Computed values

Q: What does DFT (r2SCAN) give for Nb2Cr3Si (R-3m)?
A: The unscreened plasma frequency is 3.44 eV, the root-mean-square Fermi velocity is 3.62 ×10⁵ m/s, the ρ_0λ product is 16.1 ×10⁻¹⁶ Ω m², the smallest principal plasma frequency is 3.41 eV, the plasma frequency along the direction where it is highest is 3.46 eV and the best-axis ρλ is 15.9 ×10⁻¹⁶ Ω m².

Q: What does DFT (r2SCAN) give for Cr2CoRh9 (P4/mmm)?
A: The unscreened plasma frequency is 6.02 eV, the root-mean-square Fermi velocity is 4.63 ×10⁵ m/s, the ρ_0λ product is 6.79 ×10⁻¹⁶ Ω m², the smallest principal plasma frequency is 5.56 eV, the plasma frequency along the direction where it is highest is 6.24 eV and the best-axis ρλ is 6.40 ×10⁻¹⁶ Ω m².

Task: estimate the DFT (r2SCAN) result for Y2Co2Si (C2/c).
Answer: unscreened plasma frequency 1.98 eV, root-mean-square Fermi velocity 2.46 ×10⁵ m/s, ρ_0λ product 34.1 ×10⁻¹⁶ Ω m², smallest principal plasma frequency 1.55 eV, plasma frequency along the direction where it is highest 2.37 eV and best-axis ρλ 26.2 ×10⁻¹⁶ Ω m²

Q: What does DFT (r2SCAN) give for Ca5Pt4Ag (P4/mmm)?
A: The unscreened plasma frequency is 4.47 eV, the root-mean-square Fermi velocity is 9.54 ×10⁵ m/s, the ρ_0λ product is 24.2 ×10⁻¹⁶ Ω m², the smallest principal plasma frequency is 3.90 eV, the plasma frequency along the direction where it is highest is 4.73 eV and the best-axis ρλ is 21.8 ×10⁻¹⁶ Ω m².

Task: estimate the r2SCAN+rVV10 result for La5Sb2Te2 (Cmce).
Answer: unscreened plasma frequency 1.50 eV, root-mean-square Fermi velocity 2.07 ×10⁵ m/s, ρ_0λ product 49.7 ×10⁻¹⁶ Ω m², smallest principal plasma frequency 1.46 eV, plasma frequency along the direction where it is highest 1.54 eV and best-axis ρλ 45.4 ×10⁻¹⁶ Ω m²

Q: What does DFT (r2SCAN) give for FeCo7 (P4/mmm)?
A: The unscreened plasma frequency is 6.98 eV, the root-mean-square Fermi velocity is 6.18 ×10⁵ m/s, the ρ_0λ product is 7.86 ×10⁻¹⁶ Ω m², the smallest principal plasma frequency is 6.82 eV, the plasma frequency along the direction where it is highest is 7.29 eV and the best-axis ρλ is 6.15 ×10⁻¹⁶ Ω m².

Q: What does DFT (r2SCAN) give for MgRh3In2 (P4/mmm)?
A: The unscreened plasma frequency is 4.61 eV, the root-mean-square Fermi velocity is 7.30 ×10⁵ m/s, the ρ_0λ product is 19.8 ×10⁻¹⁶ Ω m², the smallest principal plasma frequency is 4.09 eV, the plasma frequency along the direction where it is highest is 4.84 eV and the best-axis ρλ is 18.3 ×10⁻¹⁶ Ω m².

Task: estimate the DFT (r2SCAN) result for YFeRuB2 (I-4m2).
Answer: unscreened plasma frequency 4.11 eV, root-mean-square Fermi velocity 4.15 ×10⁵ m/s, ρ_0λ product 14.1 ×10⁻¹⁶ Ω m², smallest principal plasma frequency 4.01 eV, plasma frequency along the direction where it is highest 4.16 eV and best-axis ρλ 13.0 ×10⁻¹⁶ Ω m²